First-principles data

DFT-HSE06 run on Ra2P2S6 (space group P-3m1) finished: theoretical energy band gap = 2.9 eV
DFT-HSE06 run on NbV₃O₁₀ (space group Pmn2₁) finished: theoretical energy band gap = 3.0 eV